the reaction MoCl5(g) + 5/2 chd(g) → Mo(s) + 5/2 C6H6(g) + 5 HCl(g), chd: 1,3-cyclohexadiene
functional: CCSD(T) with measured sublimation enthalpies
reaction enthalpy at 298 K: -1.56 eV